{"compound": "TiTaRu2", "space_group": "P4/mmm", "system": "+3% shear strain between [100] and [001]", "method": "DFT-PBE", "average DOS within approximately ±0.2 eV of the Fermi level [states/eV per atom]": 0.774, "mean magnitude of the group velocity on the Fermi surface [10⁵ m/s]": 3.255, "energy relative to the unstrained structure [meV atom⁻¹]": 3.764, "shear component of the stress tensor [GPa]": 2.646}
{"compound": "PbMgSeTe", "space_group": "R3m", "method": "DFT-PBEsol", "volume [Å^3/atom]": 26.9}
{"compound": "PdCuAuIn", "space_group": "F-43m", "system": "at 5 GPa", "method": "DFT-r2SCAN", "calculated band-gap energy [eV]": 0.00}
{"compound": "HfNBr", "system": "sheet", "method": "DFT-PBEsol", "EA [eV]": 4.06}
{"compound": "SiGe9", "space_group": "Imm2", "method": "DFT (LDA)", "ΔHf [eV per atom]": 0.00}
{"compound": "Cr3NaN", "space_group": "P-4m2", "method": "DFT (LDA)", "average DOS within approximately ±0.4 eV of the Fermi level [states/eV per atom]": 0.779, "maximum local spin moment [μB]": 2.964}
{"compound": "CsLuMn2O6", "space_group": "P-6m2", "method": "SCAN", "remark": "doubtful: it includes the strain energy of another functional's geometry", "ΔHf [eV per atom]": -2.04}
{"compound": "In8SeS4Te3", "space_group": "Cmm2", "method": "PET-MAD-S 1.6 (machine-learned potential)", "volume [Å^3/atom]": 29.0}